DFT results

Calculations on orthorhombic Cr3Ir13 (space group Amm2) with MVS yield a near-Fermi-level density of states (DOS, window half-width ≈ 0.4 eV) of 0.820 states/eV per atom, a spin polarisation near the Fermi level of 15.21 % and a largest atomic spin magnetic moment of 2.679 μ_B. With DFT-r2SCAN, we obtain for Cr2NiAu (space group P4/mmm) (-1.2% uniaxial strain along [110]) a near-Fermi-level density of states (DOS, window half-width ≈ 0.4 eV) of 1.196 states/eV per atom, a largest atomic spin magnetic moment of 3.375 μ_B, an elastic strain energy of 1.236 meV/atom and a uniaxial stress (tension positive) of -2.012 GPa. With DFT (LDA), we obtain for orthorhombic Y3Ni4Pb4 (space group Immm) (at the lattice parameters of Y3Ni4Ge4) a near-Fermi-level density of states (DOS, window half-width ≈ 0.4 eV) of 0.566 states/eV per atom. Calculations on monoclinic Cu3AsS3Se (space group Cm) with WC yield a near-Fermi-level density of states (DOS, window half-width ≈ 0.4 eV) of 0.271 states/eV per atom. Calculations on tetragonal La2CoGa8 (space group P4/mmm) (uniaxially strained by +1% along [100]) with DFT-r2SCAN yield a near-Fermi-level density of states (DOS, window half-width ≈ 0.4 eV) of 0.384 states/eV per atom, an elastic strain energy of 0.829 meV/atom and a uniaxial stress (tension positive) of 1.386 GPa. With DFT-r2SCAN, we obtain for trigonal Fe7GaAl4 (space group P-3m1) a near-Fermi-level density of states (DOS, window half-width ≈ 0.4 eV) of 0.558 states/eV per atom, a spin polarisation near the Fermi level of -43.23 % and a largest atomic spin magnetic moment of 2.663 μ_B. Calculations on TiNbRh6Ga4 (space group Cmmm) with r2SCAN+SOC yield a near-Fermi-level density of states (DOS, window half-width ≈ 0.4 eV) of 0.445 states/eV per atom. With rMS-RPBEl, we obtain for tetragonal Y6Ga3O2 (space group I4/mmm) a near-Fermi-level density of states (DOS, window half-width ≈ 0.4 eV) of 0.390 states/eV per atom. Calculations on ZrMoSi2C4 (space group P3m1) with MS-PBEl yield a near-Fermi-level density of states (DOS, window half-width ≈ 0.4 eV) of 0.307 states/eV per atom. With DFT-r2SCAN, we obtain for orthorhombic CV2 (space group Pbcn) a near-Fermi-level density of states (DOS, window half-width ≈ 0.4 eV) of 0.586 states/eV per atom. Calculations on AlMo (space group R-3m) with DFT-HSE06 yield a near-Fermi-level density of states (DOS, window half-width ≈ 0.4 eV) of 0.481 states/eV per atom and an energy difference ΔE with respect to the C2/m phase of 169.5 meV/atom. Calculations on orthorhombic Nb2Sn3Pb (space group Fdd2) with HISS+SOC yield a near-Fermi-level density of states (DOS, window half-width ≈ 0.4 eV) of 0.411 states/eV per atom. With DFT-PBEsol, we obtain for cubic Ag2Sn3Pb (space group Pn-3m) (remark: doubtful) a near-Fermi-level density of states (DOS, window half-width ≈ 0.4 eV) of 0.578 states/eV per atom. Calculations on hexagonal MnGa2Al6 (space group P-62c) with DFT-PBEsol yield a near-Fermi-level density of states (DOS, window half-width ≈ 0.4 eV) of 0.309 states/eV per atom, a GH of 63.74 GPa, an isotropic Young's modulus in the Voigt–Reuss–Hill (VRH) scheme of 156.5 GPa, an elastic stiffness coefficient c11 of 206.6 GPa, an elastic stiffness coefficient c12 of 62.20 GPa and an elastic stiffness coefficient c13 of 57.76 GPa. Calculations on Sr3Ru2O7 (space group I4/mmm) (+3.6% shear strain between [110] and [001]) with DFT-HSE06 yield a near-Fermi-level density of states (DOS, window half-width ≈ 0.4 eV) of 0.170 states/eV per atom, a spin polarisation near the Fermi level of -96.73 %, a largest atomic spin magnetic moment of 1.253 μ_B, an elastic strain energy of 3.684 meV/atom and a σ_shear of 2.516 GPa. With rev-vdW-DF2, we obtain for tetragonal Fe8S4TeSe3 (space group I4mm) (ε = +3.6% along [100], all other strain components zero) a near-Fermi-level density of states (DOS, window half-width ≈ 0.4 eV) of 0.780 states/eV per atom, an elastic strain energy of 7.884 meV/atom and a uniaxial stress (tension positive) of 4.369 GPa.